Calculated properties

MgGa2Se3Te in P1, P1 order with 42% unlike pairs by SCAN0 (remark: doubtful: it includes the strain energy of another functional's geometry) → energy per atom referenced to the P1-ordered phase with 50% unlike pairs 3.782 meV atom⁻¹
Ni2BrCl3 in P-1, P-1 order with 50% unlike pairs by r2SCAN+rVV10 → energy per atom referenced to the P1-ordered phase with 50% unlike pairs -1.662 meV atom⁻¹
ZnIn3AsSe4 in P1, P1 order with 44% unlike pairs by PET-OMAD-S (machine-learned potential) → energy per atom referenced to the P1-ordered phase with 50% unlike pairs 5.430 meV atom⁻¹
Fe4As3PSe4 in P-1, P-1 order with 40% unlike pairs by r²SCAN → energy per atom referenced to the P1-ordered phase with 50% unlike pairs -0.858 meV atom⁻¹
InGa3Al2As2Sb4 in P1, P1 order with 36% unlike pairs by GGA-PBEsol → energy per atom referenced to the P1-ordered phase with 50% unlike pairs 6.137 meV atom⁻¹
FrCs3H4O4 in P1, P1 order with 40% unlike pairs by r2SCAN+SOC (remark: doubtful: it includes the strain energy of another functional's geometry) → energy per atom referenced to the P1-ordered phase with 50% unlike pairs -0.249 meV atom⁻¹
BaAu2SiS3Se in C2, C2 order with 50% unlike pairs by LDA (remark: doubtful: it includes the strain energy of another functional's geometry) → energy per atom referenced to the P1-ordered phase with 50% unlike pairs -1.384 meV atom⁻¹